First-principles data

crystal	symmetry	method	refractive index n (λ → ∞)	high-frequency relative permittivity	n(589 nm)	static electronic birefringence	birefringence at 589 nm	constringence
orthorhombic CaAl4Se7	Pmn2_1	r²SCAN+rVV10 shifted to the HSE06 gap	2.28	5.19	2.39	0.052	0.061	16
orthorhombic SrZnOS (strontium zinc oxysulfide)	Cmc2_1	r²SCAN shifted to the HSE06 gap	2.03	4.13	2.10	0.126	0.148	23